With LC-ωPBE-D3(BJ)/SMD//B3LYP-D4, we obtain for the H₃PO₄-assisted hydrolysis of the Ge–H bond in GeH₃-H in aqueous solution (extra explicit H2O: 3, etchant: 1 mol/L, pathway: direct, no adduct) (remark: this method missed its lab check; ωB97M-V's barriers for Ge and SiGe are far above those from measured etch rates) an overall free-energy barrier ΔG‡ (25 °C, largest climb from the reactants or any earlier minimum) of 162.8 kJ/mol and a log10 of the Eyring rate constant per bond (s⁻¹) at 25 °C and 1 M etchant of -15.7. With DFT-PBEsol, we obtain for the band of the O-H stretch of OH bonded to Si (one mode per cell) at the reacting site before the step B-O-H* + HfCl4 → B-O-HfCl3* + HCl (earlier: BCl3 binds at O-H and loses Cl as HCl, then H2O replaces the grafted group's Cl with OH, releasing HCl (twice)) on α-cristobalite SiO2(101) with 4.9 single silanols per nm² (1.6 nm² cell) a mean length of the bonds involved in the stretch of 0.976 angstrom. With DD-RSH-CAM, we obtain for a C interstitial in stibnite antimony trisulfide (remark: a lower state may be missing; a further charge may be stable; this method missed its lab check) a most positive stable charge state of 4 e and a lowest stable net charge of -2 e. Calculations on a Ga atom (bonded to 4 O at 1.80 to 1.89 Å) in non-crystalline Ga-Zn oxide of metal composition Ga:Zn = 5:1 (pristine, quenched model 3) with r2SCAN with semicore states (remark: such values missed their lab check; a learned potential made the glass) yield a NQCC C_Q for Ga-71 of -12.1 MHz. Calculations on Hf-site Rh in ordered Hf₀.₅Zr₀.₅O₂ in Pc (total magnetization (μB): 1 for q = -2, 0 for q = -3, metastable minimum for q = -2) with DFT-r2SCAN (remark: such energies were too low in their lab check) yield a vertical PL energy, conduction band electron captured by the defect at q = -2 of 0.54 eV and a vertical optical transition energy for electron ionization at q = -3 of 2.77 eV. Calculations on Zr-site Ga next to Zr-site Nb in m-zirconia (charge -1, spin 1/2, about C1 symmetry, nucleus: Zr with 7 O at 2.06 to 2.27 Å, 3.43 Å from the atom with the most spin) with PBEsol on HSE06 geometries (remark: hardly checked against measurements for such a metal; the isotropic part lacks core polarization) yield a ⁹¹Zr anisotropic hyperfine coupling constant b (A∥ = a + 2b) of 0.81 MHz. Calculations on CdTe (F-43m) with Li on 3.12% of the Cd sites (4.5×10²⁰ cm⁻³) (periodic array of neutral dopants, at the undoped r2SCAN+rVV10 lattice, no spin-orbit coupling) with LAK on r2SCAN geometries (remark: not checked against measurements) yield an energy of the VBM above the Fermi level for the undoped host at the same hole concentration, assuming rigid bands of 0.126 eV and a DOS(EF) of the pristine host under equivalent rigid-band hole doping of 5.5e+21 per eV per cm³. With r2SCAN ΔSCF on r2SCAN+rVV10 geometries, we obtain for a surface F atom (bonded to Hf, and to Zr of the adsorbate; 0.6 Å below the adsorbate-free surface's top heavy atom) beside intact adsorbed ZrCl4 on fluorinated monoclinic HfO2(-111), with 18.3 F per nm² (coverage 0.76 per nm²) (remark: its lab check passed, but had no case like this; the surface is metastable, as it has a lower form; partly dissociated, with a bond stretched by over 18%) a binding energy Eb of the fluorine 1s level with respect to the vacuum level of the surface without adsorbates (calibrated to one measured line) of 691.43 eV. Calculations on an O atom (neighbours Ga at 1.91 Å (which has 5 O), In at 2.06 Å (6 O), In at 2.18 Å (6 O), In at 2.32 Å (6 O); 2.36 Å from the defect) at an O vacancy (charge +2; the missing O was bonded to 3 In and 1 Zn; nearest metals In at 2.3 Å, In at 2.3 Å, Zn at 2.5 Å, In at 2.5 Å and Ga at 3.4 Å) in amorphous In-Ga-Zn oxide (In:Ga:Zn = 3:2:1) (1 eV broadening, energy scale calibrated to ZnO's measured peak) with r2SCAN with a full core hole (remark: such values missed their lab check; a learned potential made the glass; includes a lasting rearrangement of the glass) yield an oxygen K-edge XAS onset (0.25 Mb cross-section threshold) of 532.24 eV, a spectral centroid Ec of the oxygen K-edge absorption in the range 528 to 548 eV of 538.84 eV, an O K-edge XAS peak position (1st of 4 peaks) of 534.2 eV, a position of the 2nd of 4 oxygen K-edge absorption peaks of 536.7 eV, an E_peak (O K-edge absorption, peak 3 of 4) of 539.4 eV and an energy of the 4th of 4 peaks in the oxygen K-edge X-ray absorption spectrum of 546.4 eV. Calculations on a surface Ta atom (bonded to 5 N, and to Cl of the adsorbate; 0.6 Å below the adsorbate-free surface's top heavy atom; one of 3 alike) beside reacted InCl3 (split into Cl2In (on Ta) and Cl (on Ta)) on distorted, bare (100) slab of cubic TaN (coverage = 0.65/nm2) with PBEsol ΔSCF on r2SCAN+rVV10 geometries (remark: its lab check passed, but had no case like this; the thin slab distorts; the surface is metastable, as it has a lower form; the slab is probably too thin, so it may be 0.4 eV off; other products may be lower) yield a Ta 4f7/2 chemical shift referenced to the substrate's own Ta 4f7/2 line of 0.00 eV. Calculations on OH⁻ attack on a SiF₃-OSiH₃ cluster representing SiO₂ with Si–O bond rupture in aqueous medium (with 4 extra explicit water molecules and 1 M etchant, via an associative route) with DLPNO-CCSD(T)/CBS//B3LYP-D4 plus ωB97M-V/SMD solvation (remark: this method missed its lab check; no saddle was found, so a constrained structure stands in for it; in ωB97M-V/SMD it lies below a neighboring minimum, so is no barrier from that side) yield a free energy of TS1 (Si–O formation with H transfer) relative to the isolated reactants at 25 °C of 33.2 kJ/mol. With optB88-vdW on rev-vdW-DF2 geometries, we obtain for an ordered monolayer of the phosphonic acid C12H11O3P (R-PO(OH)2 → RPO3H* + ½ H2, R = biphenyl-4-yl) on bare (0001)-oriented cobalt surface (grafting density 4.76 molecules/nm², 2 per simulation cell) (remark: this kind of calculation missed its lab check; such changes were mostly too negative; noisy by about 0.05 eV) a work function shift ΔΦ on coating of -2.55 eV. Calculations on an Au interstitial in zinc-blende ZnS in F4̄3m with DFT-r2SCAN (remark: a lower state may be missing) yield a number of unpaired electrons in the +1 charge state of 0.0, a number of unpaired electrons in the 0 charge state of 1 and a number of unpaired electrons in the -1 charge state of 0.0. Calculations on a C atom (bonded to 3 H and N; one of 4 alike) of intact adsorbed Mo(NtBu)2(NMe2)2 on Ru(0001), with a quarter layer of O in hcp hollows (2×2) (coverage 0.57 per nm²) with RPBE ΔSCF on r2SCAN+rVV10 geometries (remark: not checked against measurements) yield a core-level C 1s binding-energy shift (relative to C bonded to 3 H and N in gaseous Mo(NtBu)2(NMe2)2, after adding the adsorbate-free surface's work function) of -0.90 eV. Calculations on a gain peak (mostly the antisymmetric deformation of CH3 bonded to three Mo) in the infrared difference spectrum (after less before, reacting groups only, field normal to the surface, 20 cm-1 line width) of the step AlMe3 → AlMe2* + Me* on Mo(110) with no preadsorbed species (supercell cross-section 1.1 nm²) with r2SCAN+rVV10 (remark: not checked against measurements; the product may have lower forms) yield an IR intensity gain per cell, expressed as a single line of equal peak height of 1.5 km/mol. With ωB97M-V//ωB97X-D3(BJ), we obtain for the gas-phase ion-pair formation e⁻ + TeMe(OSiMe3) → Te(OSiMe3)⁻ + CH3⁺ + e⁻ (remark: not checked against measurements) a thermodynamic threshold energy at 0 K of 9.96 eV.